Crystal	Space group	System	Theory	Remark	Result
(110)-oriented GaIr2W surface	P4/mmm	10.0 Å film	r2SCAN+SOC	-	work function 4.78 eV
FeAl2Cd4	C2/m	-	r²SCAN	-	net magnetic moment 0.26 μB/atom
copper aluminium diselenide	P4_2/m	neutral Se vacancy, 32-atom cell	r²SCAN	-	mean outward shift of the defect site's first shell of neighbours -0.177 Å; largest shift of a host atom 0.756 Å
orthorhombic perovskite potassium niobium oxide	-	substitutional Se on the Nb site, 1 in 6	DD-r2SCANH	doubtful: a hybrid seldom loses a moment, so this one has probably kept a false state from its start	theoretical widest gap near the Fermi level 2.878 eV; theoretical gap between filled and empty levels 0.000 eV; net spin moment of the cell 0.000 μB; largest spin moment on one atom 0.000 μB